Calculated properties

We ran r2SCAN+rVV10 on C5H12Cl2N4OZn in P-1 and found that its C45 is 2.8 GPa, its C46 is 1.2 GPa and its C56 is -0.9 GPa. We ran DFT-r2SCAN on MoNbTa₄ in C2/m and found that its C11 is 299 GPa, its C12 is 166 GPa, its C13 is 159 GPa, its C22 is 305 GPa, its C23 is 155 GPa and its C33 is 298 GPa.